Calculated properties

According to HSE06 hybrid DFT, a neutral vacancy on the Ni sublattice (V_Ni) in orthorhombic B2MoNi (Pnma) (32-atom cell, from the pure elements) (remark: doubtful: it includes the strain energy of another functional's geometry) has a ΔE_f of 1.8 eV.
At the r2SCAN+rVV10 level, a neutral W vacancy (next to 6 Se) in TaWSSe3 (P3m1) (36-atom cell, from the pure elements) shows a ΔE_f of 5.2 eV.
At the r2SCAN+SOC level, a neutral In antisite on the Ca site (In_Ca) in tetragonal CaIn5Pd (P4/mmm) (28-atom cell, from the pure elements) (remark: doubtful: it includes the strain energy of another functional's geometry) shows a ΔE_f of 2.5 eV.
At the N12 level, a neutral vacancy on the Al sublattice (V_Al) (next to 6 Al, 6 Cu and 2 Ni) in orthorhombic Al6Cu5Ni (Cmmm) (36-atom cell, from the pure elements) shows a ΔE_f of 1.0 eV.
At the DFT-LDA level, a neutral Sn antisite on the Hf site (Sn_Hf) (site 3 of 3) in trigonal Hf3SSe7Sn (P3m1) (36-atom cell, from the pure elements) (remark: doubtful: it includes the strain energy of another functional's geometry) shows a ΔE_f of 3.5 eV.
According to DFT (PBEsol), a neutral Si antisite on the Mo site (Si_Mo) in trigonal C6MoSi2Ta3 (P3m1) (48-atom cell, from the pure elements) has a ΔE_f of -0.5 eV.
At the DFT (PBEsol) level, a neutral vacancy on the Ga sublattice (V_Ga) (site 2 of 4) in monoclinic ordered In0.2Ga0.8As0.2Sb0.8 (Cm) (30-atom cell, from the pure elements) (remark: doubtful) shows a ΔE_f of 1.9 eV.
At the PET-OMat-S+D3(BJ) (machine-learned potential) level, a neutral Sn vacancy (site 2 of 3) in Sn3GeO8 (Cm) (36-atom cell, from the pure elements) shows a ΔE_f of 11.2 eV.